| crystal | symmetry | theory | magnetic moment per atom [μB per atom] |
|---|---|---|---|
| Na2PuSnCl8 | P2/m | r2SCAN+rVV10 | 0.00 |